Ba2AgAu3Sn4 (P-4m2) by r2SCAN → n(Sn 5s) per atom summed over filled states 1.7, band center ε_5s − EF of occupied Sn states -7.21 eV, n(Sn 5p) per atom summed over filled states 3.2, band center ε_5p − EF of occupied Sn states -2.66 eV
MgMoPt2 (P4/mmm) by r2SCAN → n(Mo 4d) per atom summed over filled states 5.2, band center ε_4d − EF of occupied Mo states -3.00 eV, n(Pt 5d) per atom summed over filled states 9.0, band center ε_5d − EF of occupied Pt states -4.07 eV
ordered Sr0.5Ca0.5S (P4/mmm) by r²SCAN+rVV10 → n(S 3p) per atom summed over filled states 5.5, sulfur 3p band centre (filled states only, valence band top at zero) -1.26 eV
RbK3Cd2Pb2 (Pm) by r2SCAN → n(Pb 6s) per atom summed over filled states 1.8, lead 6s band centre (filled states only, valence band top at zero) -8.07 eV, n(Pb 6p) per atom summed over filled states 3.9, lead 6p band centre (filled states only, valence band top at zero) -1.06 eV